Computed values

Q: What does PET-OMat-S (machine-learned potential) give for Ba6Au3SbAs2 (space group Immm)?
A: The shear modulus (VRH average) is 16.80 GPa, the E_Hill is 43.05 GPa, the Γ-point frequency of the computational cell's topmost phonon branch is 104.8 cm-1, the excess enthalpy over a mechanical mixture of Fm-3m Ba2AuSb and Fm-3m Ba2AuAs is 0.685 meV/atom, the ν (Hill average) is 0.282 and the longitudinal wave velocity of the polycrystalline aggregate is 2.831 km s⁻¹.

Q: What does r²SCAN give for Ba2ZrMnO6 (space group Fm-3m) (remark: not the ground state)?
A: The shear modulus (VRH average) is 111.1 GPa, the E_Hill is 274.4 GPa, the C11 is 318.6 GPa, the C12 is 100.1 GPa, the C44 is 112.3 GPa and the maximum local spin moment is 2.638 μ_B.

Q: What does MACE-MPA-0 (machine-learned potential) give for CsRb3RhO4 (space group Cm)?
A: The shear modulus (VRH average) is 11.48 GPa, the E_Hill is 29.93 GPa, the Γ-point frequency of the computational cell's topmost phonon branch is 610.5 cm-1, the excess enthalpy over a mechanical mixture of C2/m Cs4RhO4 and C2/m Rb4RhO4 is 2.565 meV/atom, the ν (Hill average) is 0.304 and the longitudinal wave velocity of the polycrystalline aggregate is 3.040 km s⁻¹.

Q: What does PET-OMat-S+D3(BJ) (machine-learned potential) give for CdHg4S2Se3 (space group Imm2)?
A: The shear modulus (VRH average) is 14.32 GPa, the E_Hill is 39.27 GPa, the ν (Hill average) is 0.371, the longitudinal wave velocity of the polycrystalline aggregate is 3.110 km s⁻¹, the transverse elastic wave velocity in the polycrystal is 1.406 km s⁻¹ and the θD from elastic constants is 155.7 K.

Q: What does MACE-MPA-0 (machine-learned potential) give for Lu3Sc3In2O (space group Fmm2)?
A: The shear modulus (VRH average) is 42.16 GPa, the E_Hill is 103.8 GPa, the Γ-point frequency of the computational cell's topmost phonon branch is 309.0 cm-1, the excess enthalpy over a mechanical mixture of Fm-3m Sc6In2O and Fm-3m Lu6In2O is 22.86 meV/atom, the ν (Hill average) is 0.231 and the longitudinal wave velocity of the polycrystalline aggregate is 3.984 km s⁻¹.

Q: What does PET-OMat-S (machine-learned potential) give for La2Cu3Al (space group P6_3/mmc)?
A: The shear modulus (VRH average) is 29.28 GPa, the E_Hill is 75.55 GPa, the C11 is 92.06 GPa, the C12 is 45.47 GPa, the C13 is 35.56 GPa and the C33 is 124.1 GPa.

Q: What does r²SCAN give for Ba3NbFe2O9 (space group P-3m1) (remark: doubtful)?
A: The shear modulus (VRH average) is 75.11 GPa, the E_Hill is 195.0 GPa, the C11 is 287.8 GPa, the C12 is 110.6 GPa, the C13 is 84.87 GPa and the C33 is 313.7 GPa.

Task: estimate the rev-vdW-DF2 result for ordered Al0.5In0.5Se (space group Cm).
Answer: shear modulus (VRH average) 15.58 GPa, E_Hill 39.14 GPa, excess enthalpy over a mechanical mixture of R3m InSe and R3m AlSe -17.43 meV/atom and ν (Hill average) 0.256

Task: estimate the PET-OMat-S (machine-learned potential) result for Fe5PtPdNi3 (space group Amm2).
Answer: shear modulus (VRH average) 84.04 GPa, E_Hill 214.1 GPa, ν (Hill average) 0.274, longitudinal wave velocity of the polycrystalline aggregate 5.140 km s⁻¹, transverse elastic wave velocity in the polycrystal 2.867 km s⁻¹ and θD from elastic constants 411.8 K

Task: estimate the MACE-MPA-0+D3(BJ) (machine-learned potential) result for ordered Mg0.5Zn0.5S0.25Se0.25Te0.5 (space group P-4).
Answer: shear modulus (VRH average) 18.44 GPa, E_Hill 49.35 GPa, C11 66.01 GPa, C12 43.86 GPa, C13 43.60 GPa and C33 62.96 GPa

Task: estimate the MACE-MPA-0 (machine-learned potential) result for Sr2AgPdNi7Au (space group P-6m2).
Answer: shear modulus (VRH average) 47.27 GPa, E_Hill 122.0 GPa, C11 145.5 GPa, C12 60.16 GPa, C13 69.89 GPa and C33 194.7 GPa

Task: estimate the PET-OMat-S (machine-learned potential) result for TiAu9 (space group C2/m).
Answer: shear modulus (VRH average) 20.38 GPa, E_Hill 58.20 GPa, ν (Hill average) 0.428, longitudinal wave velocity of the polycrystalline aggregate 3.077 km s⁻¹, transverse elastic wave velocity in the polycrystal 1.092 km s⁻¹ and θD from elastic constants 141.8 K

Task: estimate the PBEsol result for YInGa4N6 (space group Cm).
Answer: shear modulus (VRH average) 71.51 GPa, E_Hill 187.3 GPa and ν (Hill average) 0.309

Task: estimate the PET-OMat-S (machine-learned potential) result for La3Rh2NiSn3 (space group P-62m).
Answer: shear modulus (VRH average) 40.03 GPa, E_Hill 104.2 GPa, C11 133.4 GPa, C12 56.37 GPa, C13 68.56 GPa and C33 136.5 GPa

Task: estimate the PET-OMat-S (machine-learned potential) result for Rb2NaRhCl6 (space group P-3m1).
Answer: shear modulus (VRH average) 3.22 GPa, E_Hill 8.52 GPa, C11 20.02 GPa, C12 6.07 GPa, C13 1.00 GPa and C33 17.51 GPa

Q: What does PBEsol give for K5H3F2 (space group C2/m)?
A: The shear modulus (VRH average) is 13.96 GPa, the E_Hill is 34.34 GPa, the ν (Hill average) is 0.230, the longitudinal wave velocity of the polycrystalline aggregate is 4.515 km s⁻¹ and the transverse elastic wave velocity in the polycrystal is 2.674 km s⁻¹.

Q: What does PET-OMAD-S (machine-learned potential) give for TiNbGaC (space group P-6m2)?
A: The shear modulus (VRH average) is 102.9 GPa, the E_Hill is 251.7 GPa, the C11 is 280.4 GPa, the C12 is 85.06 GPa, the C13 is 91.38 GPa and the C33 is 264.8 GPa.

Task: estimate the SevenNet-0 (machine-learned potential) result for TaPd2Au (space group Fmmm).
Answer: shear modulus (VRH average) 46.35 GPa, E_Hill 129.5 GPa, ν (Hill average) 0.397, longitudinal wave velocity of the polycrystalline aggregate 4.240 km s⁻¹, transverse elastic wave velocity in the polycrystal 1.753 km s⁻¹ and θD from elastic constants 233.1 K

Task: estimate the LDA result for ordered K0.5Li0.5TaO3 (space group R3) (remark: doubtful: the cell is unstable against strain in DFT).
Answer: shear modulus (VRH average) 61.42 GPa, E_Hill 154.4 GPa, ν (Hill average) 0.257, longitudinal wave velocity of the polycrystalline aggregate 5.138 km s⁻¹, transverse elastic wave velocity in the polycrystal 2.939 km s⁻¹ and θD from elastic constants 427.4 K

Task: estimate the r²SCAN result for AgHg3BiO6 (space group R-3c) (remark: doubtful: the cell is unstable against strain in DFT).
Answer: shear modulus (VRH average) 20.40 GPa, E_Hill 54.48 GPa, C11 78.22 GPa, C12 43.03 GPa, C13 38.36 GPa and C33 102.3 GPa

Task: estimate the PET-OMat-S (machine-learned potential) result for BaAu2SnS4 (space group I222).
Answer: shear modulus (VRH average) 8.88 GPa, E_Hill 23.85 GPa, ν (Hill average) 0.343, longitudinal wave velocity of the polycrystalline aggregate 2.523 km s⁻¹, transverse elastic wave velocity in the polycrystal 1.234 km s⁻¹ and θD from elastic constants 136.4 K

Task: estimate the r²SCAN result for Ag2HgSI2 (space group Cmc2_1).
Answer: shear modulus (VRH average) 6.28 GPa, E_Hill 17.45 GPa, ν (Hill average) 0.389, longitudinal wave velocity of the polycrystalline aggregate 2.375 km s⁻¹, transverse elastic wave velocity in the polycrystal 1.013 km s⁻¹ and θD from elastic constants 107.6 K

Q: What does r²SCAN give for K4Cu2SbBi (space group Amm2)?
A: The shear modulus (VRH average) is 8.74 GPa, the E_Hill is 22.79 GPa, the ν (Hill average) is 0.304, the longitudinal wave velocity of the polycrystalline aggregate is 2.844 km s⁻¹, the transverse elastic wave velocity in the polycrystal is 1.510 km s⁻¹ and the θD from elastic constants is 156.2 K.

Q: What does MACE-MPA-0 (machine-learned potential) give for Ti2NbP (space group Cmcm)?
A: The shear modulus (VRH average) is 67.57 GPa, the E_Hill is 179.3 GPa, the Γ-point frequency of the computational cell's topmost phonon branch is 314.1 cm-1, the ν (Hill average) is 0.327, the longitudinal wave velocity of the polycrystalline aggregate is 6.679 km s⁻¹ and the transverse elastic wave velocity in the polycrystal is 3.385 km s⁻¹.

Task: estimate the MACE-MPA-0 (machine-learned potential) result for Ru2B3C (space group Fmm2).
Answer: shear modulus (VRH average) 153.4 GPa, E_Hill 393.8 GPa, Γ-point frequency of the computational cell's topmost phonon branch 678.8 cm-1, ν (Hill average) 0.283, longitudinal wave velocity of the polycrystalline aggregate 8.061 km s⁻¹ and transverse elastic wave velocity in the polycrystal 4.433 km s⁻¹

Task: estimate the PET-OMat-S (machine-learned potential) result for Be3Mn4Si3O12Se (space group P-43n) (remark: not the ground state).
Answer: shear modulus (VRH average) 40.92 GPa, E_Hill 109.4 GPa, C11 154.3 GPa, C12 89.96 GPa, C44 48.04 GPa and ν (Hill average) 0.336

Q: What does PET-OMat-S (machine-learned potential) give for Ti4Ir2Co4NiPtAl4 (space group I-42m)?
A: The shear modulus (VRH average) is 56.50 GPa, the E_Hill is 153.2 GPa, the Γ-point frequency of the computational cell's topmost phonon branch is 365.0 cm-1, the excess enthalpy over a mechanical mixture of P-4m2 Ti2IrCo2PtAl2 and P-4m2 Ti2IrCo2NiAl2 is 2.508 meV/atom, the ν (Hill average) is 0.355 and the longitudinal wave velocity of the polycrystalline aggregate is 5.280 km s⁻¹.

Task: estimate the MACE-MPA-0 (machine-learned potential) result for PtGe2 (platinum digermanide) (space group Fm-3m).
Answer: shear modulus (VRH average) 29.26 GPa, E_Hill 81.14 GPa, C11 158.6 GPa, C12 99.73 GPa, C44 29.14 GPa and ν (Hill average) 0.387

Q: What does MACE-MPA-0 (machine-learned potential) give for CrRh (space group Cmmm)?
A: The shear modulus (VRH average) is 110.5 GPa, the E_Hill is 281.0 GPa, the ν (Hill average) is 0.271, the longitudinal wave velocity of the polycrystalline aggregate is 5.986 km s⁻¹, the transverse elastic wave velocity in the polycrystal is 3.353 km s⁻¹ and the θD from elastic constants is 471.6 K.

Task: estimate the Stillinger-Weber (force field) result for ordered Cd0.4Hg0.4Zn0.2Se (space group Cm).
Answer: shear modulus (VRH average) 25.25 GPa, E_Hill 65.72 GPa, Γ-point frequency of the computational cell's topmost phonon branch 302.7 cm-1, ν (Hill average) 0.302, longitudinal wave velocity of the polycrystalline aggregate 3.634 km s⁻¹ and transverse elastic wave velocity in the polycrystal 1.937 km s⁻¹

Task: estimate the PET-OMat-S (machine-learned potential) result for Ca2Mg3Ir (space group P6_3/mmc).
Answer: shear modulus (VRH average) 19.72 GPa, E_Hill 51.53 GPa, C11 57.03 GPa, C12 31.92 GPa, C13 33.22 GPa and C33 102.0 GPa

Q: What does PET-OMat-S (machine-learned potential) give for Hg2Mo2Ni3Ir (space group I4mm)?
A: The shear modulus (VRH average) is 60.26 GPa, the E_Hill is 161.2 GPa, the Γ-point frequency of the computational cell's topmost phonon branch is 229.9 cm-1, the excess enthalpy over a mechanical mixture of P4/mmm HgMoIr2 and P4/mmm HgMoNi2 is 0.705 meV/atom, the ν (Hill average) is 0.337 and the longitudinal wave velocity of the polycrystalline aggregate is 4.290 km s⁻¹.